CsRb2NbSe3Te [Cm] (uniaxial strain ε = +1% along [010]) was studied in r2SCAN meta-GGA, where its calculated band gap equals 2.1 eV.